Calculated properties

At the rev-vdW-DF2 level, AlCl₂F(ads) on IrAl(110) with Al/Ir termination shows a nearest surface Ir distance from adsorbate Al of 2.45 Å, a shortest bond from adsorbate Al to surface Al of 2.84 Å, a nearest surface Ir distance from adsorbate Cl of 2.56 Å, a nearest surface Al distance from adsorbate F of 1.89 Å, a longest Al-Cl bond length in the adsorbate of 2.29 Å and an intramolecular Al–F bond length of the adsorbed species of 1.82 Å.

According to r2SCAN+rVV10, AlEt3 adsorbed on bare Ir(111) (intact molecule, surface coverage 0.98 nm^-2) (remark: partly dissociated, with a bond stretched by over 18%) has a minimum Al-Ir distance between adsorbate Al and surface Ir of 2.43 Å, a minimum C-Ir distance between adsorbate C and surface Ir of 2.19 Å, a largest Δd(Al-C) on adsorption of 0.414 Å, a largest Δd(C-H) on adsorption of 0.014 Å and a largest change in C–C bond distance upon adsorption of -0.013 Å.